Simulation summary

crystal  symmetry  system  theory  remark  result
VCr3Mn4  Pmmm  -  r2SCAN + SOC  -  MAE per unit volume 0.0009 MJ/m³; E_MCA 0.0001 meV per magnetic atom
AgNiSe2  R-3m  -  r2SCAN + SOC  -  MAE per unit volume -0.34 MJ/m³; E_MCA -0.15 meV per magnetic atom
V₃BaO₈  P1̄  -  r2SCAN+U  -  r.m.s. amplitude of thermal vibration of V along the c-axis at T = 298 K 0.087 angstrom
CaPtO₃(110) [Cmcm] grown on ScNbO₄(110) [P2/c]  -  -  r2SCAN+rVV10  -  interface dipole Δ -0.37 eV
AlIr₂YLa  Imm2  193Ir Mössbauer resonance  r²SCAN  -  quadrupole splitting (QS) at the Ir site -6.15 mm/s; V_zz(Ir) -35.5 ×10²¹ V/m²; Ir-site field-gradient asymmetry parameter 0.89
MgBa₂AsP  Cmc2₁  -  HSE06 + SOC  -  undoped Seebeck coefficient at 600 K -349 uV/K
WScMg₂O₆  P1  -  r2SCAN+U  -  rms atomic displacement of magnesium per Cartesian direction at 0 K 0.050 angstrom; rms atomic displacement of scandium per Cartesian direction at 0 K 0.040 angstrom; rms atomic displacement of tungsten per Cartesian direction at 0 K 0.026 angstrom; rms atomic displacement of oxygen per Cartesian direction at 0 K 0.054 angstrom
cotunnite-type BaF₂  -  S on the F site, site 4c at 0.47 0.25 0.83, in the growth that favours it most  r2SCAN with HSE06 band edges  further charges may be stable  energy of defect formation with the Fermi level at the gap centre 1.84 eV
Ba₀.₉Ti₀.₁O₁.₁/GaN interface  -  -  r2SCAN with hybrid band edges  a learned potential made the glass; this method missed its lab check  valence-edge offset (barrier for holes) -0.082 eV
Sn₃AgHf₅  P6₃/mcm  -  r²SCAN  -  lowest plasmon frequency 15.81 eV; width of the hyperbolic region 0.00 eV
TbBS₃  Pna2₁  -  r²SCAN  -  rms atomic displacement of terbium per Cartesian direction at 0 K 0.037 angstrom; rms atomic displacement of boron per Cartesian direction at 0 K 0.061 angstrom; rms atomic displacement of sulfur per Cartesian direction at 0 K 0.052 angstrom
RuHgKCl₆  P312  -  r2SCAN+rVV10  -  mean atoms-in-molecules (AIM) charge on K 0.87 e; mean atoms-in-molecules (AIM) charge on Hg 0.92 e; mean atoms-in-molecules (AIM) charge on Ru 1.26 e; mean atoms-in-molecules (AIM) charge on Cl -0.51 e
Ce2GeBr2  R-3m  -  r2SCAN+rVV10  -  E_coh per atom 4.76 eV per atom; crystallographic density D_x 5.27 g/cm3
BeZn₂O₃  Imm2  Cl on the O site, site 2b at 0 0.5 0.3, in the growth that favours it most  r2SCAN with HSE06 band edges  further charges may be stable  energy of defect formation with the Fermi level at the gap centre 0.20 eV
SrY2S4  Cmcm  holes  HSE06 + SOC  -  S (300 K, doping 1e+21 cm⁻³) 52 uV/K
SrBi2IrO6  P21/c  -  r²SCAN  -  V_zz(Ir) -21.8 ×10²¹ V/m²; Ir-site field-gradient asymmetry parameter 0.20; modulus of the iridium nuclear quadrupole coupling e²Qq/h 430 MHz; highest zero-field quadrupole resonance frequency of the Ir nuclei 216 MHz